DFT results

Within LAK on r2SCAN geometries, a Ga atom (bonded to 4 O; 3.71 Å from the defect) at an O vacancy holding one H (charge +1; as H on metal; the missing O was bonded to 1 In and 2 Zn; nearest metals Zn at 1.8 Å, In at 2.2 Å, Zn at 2.9 Å, Ga at 3.1 Å and Ga at 3.2 Å) in amorphous InGaZnO4 of low density (5.24 g/cm³) (remark: such values missed their lab check; a learned potential made the glass) is found to have a C_Q(⁷¹Ga) of 18.5 MHz.